Calculated properties

Q: What does DFT-r2SCAN give for CuMnVS4 [Imma]?
A: The saturation magnetisation μ_0M_s is 0.49 T and the spin polarisation at the Fermi level is 100 %.

Task: estimate the DFT-r2SCAN result for Sc4CoZn3 [P4/mmm].
Answer: maximum sphere-projected spin moment 1.43 μ_B

Q: What does DFT-r2SCAN give for LaPuCd2Sb2O2 [P4mm]?
A: The formation energy from the elements is -1.8 eV/atom.

Task: estimate the DFT-r2SCAN result for YCu10Zn2 [Fmmm].
Answer: bulk resistivity times mean free path along the axis where the product is largest 15.7 ×10⁻¹⁶ Ω m²

Task: estimate the DFT-r2SCAN result for TaBe [Cmcm].
Answer: volume-normalized absorption cross section of a small nanosphere in water (400–700 nm) 19 μm²/μm³ and volume-normalized absorption cross section of a small nanosphere in water (700–1350 nm) 7.0 μm²/μm³

Q: What does r²SCAN+rVV10 give for Ba4GeSI2 [P2/m]?
A: The interband part of Im ε(ω) at a photon energy of 3 eV is 4.1 and the interband part of Im ε(ω) at a photon energy of 5 eV is 4.0.

Task: estimate the DFT-r2SCAN result for FeNiPt4 [Cmmm].
Answer: real dielectric function ε1(633 nm) -15 and imaginary dielectric function ε2(633 nm) 31

Q: What does DFT-r2SCAN give for Sr3Th2UN6 [C2/m]?
A: The number of 6d electrons per thorium atom in filled states is 1.8, the barycentre of the filled part of the Th 6d band referenced to the Fermi energy is -3.63 eV, the number of 5f electrons per thorium atom in filled states is 0.6, the barycentre of the filled part of the Th 5f band referenced to the Fermi energy is -3.00 eV, the number of 6d electrons per uranium atom in filled states is 1.9 and the barycentre of the filled part of the U 6d band referenced to the Fermi energy is -3.95 eV.

Task: estimate the DFT-r2SCAN result for HfTiZn [P4/mmm].
Answer: ωp 3.70 eV, root mean square (RMS) electron velocity on the Fermi surface 3.33 ×10⁵ m/s, resistivity–mean free path product (ρλ) 13.1 ×10⁻¹⁶ Ω m², min. plasma freq. 2.65 eV, largest principal plasma frequency 4.13 eV and best-axis ρλ 10.7 ×10⁻¹⁶ Ω m²

Task: estimate the r²SCAN+rVV10 result for Ge2P2S6 [Pc].
Answer: C46 -1.5 GPa

Q: What does DFT-r2SCAN give for TaV5Pt2 [P-4m2]?
A: The C11 is 416 GPa, the C12 is 101 GPa, the C13 is 113 GPa, the C33 is 398 GPa, the C44 is 87.9 GPa and the C66 is 97.1 GPa.

Q: What does r²SCAN+rVV10 shifted to the HSE06 gap give for C30H22 [P-1]?
A: The n(589 nm) at 19° from the b axis is 1.72, the real part of the refractive index at 589 nm with the electric field 43° off the a axis is 2.03 and the RI at 589 nm (37° from the c axis) is 2.11.